1. non-crystalline SiO2 with 4.1 surface OH groups per square nanometer, tetrakis(dimethylamido)hafnium adsorbed on a full inhibitor layer of 1,3-dimethylimidazol-2-ylidene (bound by IMe + H* → C5H9N2*; 0.7 per nm²), supercell area of 1.45 nm²: HSE06-D3(BJ)//r2SCAN+rVV10 (remark: not checked against measurements; includes a rearrangement of the surface; one patch of a glass that a learned potential made; the slab has a lower form) molecular ΔE_ads (negative for binding) -1.32 eV